DFT results

With r2SCAN+rVV10, we obtain for cubic NbN(100) on top of hexagonal CdSe(10-10) (remark: this method failed a lab check: work of separation) a W_sep of 0.711 J/m2.